r2SCAN on r2SCAN+rVV10 geometries gives an O atom (in C9H24HfN3O3; bonded to O and C; accepting 2 H bonds from O) of the adsorbed product of the step O-Hf(NEtMe)3* + O3 → O-Hf(NEtMe)2(NMeCHMe-OOOH)* (earlier: Hf(NEtMe)4 binds at O-H and loses NEtMe as HNEtMe) on α-cristobalite SiO2(101) with 4.9 single silanols per nm² (coverage 0.61 per nm²) (remark: the product may have lower forms) a Bader charge on O in the ground state of -0.59 e.